First-principles data

Co₅Mo (Cmmm) by SevenNet-0 (machine-learned potential) => volume 11.4 Å³/atom
Ir₂Mo₅Ti (P4̄m2) by vdW-DF3-opt1 => density of states within about 0.2 eV of the Fermi level 1.039 states/eV per atom
Al₂Au₃La (P6/mmm) by DFT (PBEsol) => bulk modulus 117 GPa
MoNbHfS₆ (R3) by rVV10 (remark: not the ground state) => magnetic moment 0.15 μB/atom